* Ge3SiO8 in P2/m, #10, +1% isotropic strain within the (100) plane: DFT (PBE) mh* (harmonic average over directions) 1.429 m₀, total energy per atom referenced to zero strain 2.285 meV/atom, average in-plane stress (σxx + σyy)/2 (tensile > 0) 4.137 GPa
* Cs2MnNiI6 in P-3m1, #164, uniaxial strain ∥ [1-100]: -3.6%: DFT (PBE) (remark: doubtful) mh* (harmonic average over directions) 1.517 m₀
* ZnCdGaAl3O8 in R3m, #160, -0.75% isotropic strain within the (0001) plane: DFT-LDA mh* (harmonic average over directions) 0.961 m₀
* Mg3CdZn4O8 in Pm, #6, +1.5% shear deformation between [001] and [010]: DFT (PBE) mh* (harmonic average over directions) 0.713 m₀, total energy per atom referenced to zero strain 0.355 meV/atom, tangential stress 0.581 GPa
* WMo3S8 in Pmm2, #25: r2SCAN+rVV10 (remark: doubtful: two programs disagree under rev-vdW-DF2) mh* (harmonic average over directions) 0.729 m₀
* In5AlP6 in P-4m2, #115, pressure: 6 GPa: r2SCAN meta-GGA mh* (harmonic average over directions) 0.243 m₀
* Na2FeO3 in Cmc2_1, #36, -0.5% isotropic strain within the (001) plane: revTPSS mh* (harmonic average over directions) 2.144 m₀, maximum site-projected spin moment 2.743 Bohr magnetons
* CdZnAl4O8 in Cm, #8: PBE+D3(BJ) (remark: doubtful) mh* (harmonic average over directions) 2.669 m₀
* In3AlP2As2 in R3m, +1.5% uniaxial strain along [1-100], other dimensions held: DFT (PBE) (remark: doubtful: the gap is so narrow that the bands may be inverted) mh* (harmonic average over directions) 0.063 m₀
* GeBiSb3S7 in P3m1, #156: rev-vdW-DF2 mh* (harmonic average over directions) 0.372 m₀
* Li2TaNbO6 in C2, +0.5% biaxial strain in the (100) plane: DFT (PBEsol) (remark: doubtful) mh* (harmonic average over directions) 1.450 m₀
* In3GaAl2N6 in Cm, +2.4% biaxial strain in the (001) plane: r2SCAN meta-GGA mh* (harmonic average over directions) 0.449 m₀